[PBE0] BaSr2O3 (space group P-3m1): magnetic moment = 0.00 μB/atom
[r2SCAN meta-GGA] orthorhombic CdBaS2 (space group No. 62): magnetic moment = 0.00 μB/atom
[optB86b-vdW] Y2InGe2 (space group P4/mbm): magnetic moment = 0.00 μB/atom
[rev-vdW-DF2] rhombohedral Au3K3Sb2 (space group No. 166): magnetic moment = 0.00 μB/atom
[HSE06 hybrid DFT] monoclinic La4Sr3O9 (space group No. 9): magnetic moment = 0.00 μB/atom
[r2SCAN+U] Cu2Ta2O7 (space group P-1) (remark: the magnetic order is undecided): magnetic moment = 0.09 μB/atom
[DFT (PBEsol)] tetragonal CoNb4Si (space group No. 124): magnetic moment = 0.00 μB/atom
[r2SCAN meta-GGA] trigonal SrSiTeO6 (space group No. 149): magnetic moment = 0.00 μB/atom
[r2SCAN meta-GGA] orthorhombic CuSm3Si2 (space group No. 62) (remark: 4f moments left out): magnetic moment = 0.29 μB/atom
[r2SCAN meta-GGA] Sb3O3Se (space group R-3): magnetic moment = 0.00 μB/atom
[r2SCAN+rVV10] tetragonal BeCd4Te5 (space group No. 82): magnetic moment = 0.00 μB/atom
[HSE06 hybrid DFT] wurtzite-stannite Cu2HgGeS4 (space group Pmn21): magnetic moment = 0.00 μB/atom
[r2SCAN meta-GGA] monoclinic Ga4Mg7Sr3 (space group No. 12): magnetic moment = 0.00 μB/atom
[HSE06 hybrid DFT] monoclinic Y2PbTe4 (space group No. 10): magnetic moment = 0.00 μB/atom
[HSE06+D3] monoclinic As2S3 (space group No. 14): magnetic moment = 0.00 μB/atom
[r2SCAN meta-GGA] rhombohedral BeK4P2 (space group No. 166): magnetic moment = 0.00 μB/atom
[r2SCAN meta-GGA] cubic ZnRh3B (space group No. 221): magnetic moment = 0.00 μB/atom
[r2SCAN meta-GGA] rhombohedral In2MgN2 (space group No. 166): magnetic moment = 0.00 μB/atom
[r2SCAN+U] trigonal TlGaS2O8 (space group No. 150): magnetic moment = 0.00 μB/atom
[r2SCAN meta-GGA] orthorhombic Ru2CaC2 (space group No. 70): magnetic moment = 0.00 μB/atom
[r2SCAN+rVV10] Al2MnO4 spinel (space group No. 227): magnetic moment = 0.00 μB/atom
[r2SCAN+U] Li4Ni3Fe(PO4)4 (space group Pm): magnetic moment = 0.07 μB/atom
[r2SCAN meta-GGA] cubic Ru17Mn12 (space group No. 217): magnetic moment = 0.00 μB/atom
[r2SCAN meta-GGA] orthorhombic CuLuSrS3 (space group No. 63): magnetic moment = 0.00 μB/atom